Simulation summary

| Crystal | Symmetry | Theory | Mean distance from Cu to its 3 nearest neighbours [Å] | Mean distance from Au to its 3 nearest neighbours [Å] |
|---|---|---|---|---|
| Ba2CuAuAs2 | C2/m | r²SCAN | 2.499 | 2.649 |